Calculated properties

Formula	Space group	Functional	Result
Al₅RhNi₄	P4/mmm, no. 123	DFT-r2SCAN	states at the Fermi level per eV per atom of its element (Ni 3d) 0.46; states at the Fermi level per eV per atom of its element (Rh 4d) 0.34; states at the Fermi level per eV per atom of its element (Al 3p) 0.22
Zn₄Ag₂Mg	Cm, no. 8	DFT-r2SCAN	states at the Fermi level per eV per atom of its element (Ag 4d) 0.033; states at the Fermi level per eV per atom of its element (Zn 3d) 0.004
Au₇Pd₃	C2/m, no. 12	DFT-r2SCAN	states at the Fermi level per eV per atom of its element (Pd 4d) 0.27; states at the Fermi level per eV per atom of its element (Au 5d) 0.10
MnTiB₃	Cmcm, no. 63	DFT-r2SCAN	states at the Fermi level per eV per atom of its element (Ti 3d) 0.35; states at the Fermi level per eV per atom of its element (Mn 3d) 0.53; states at the Fermi level per eV per atom of its element (B 2p) 0.057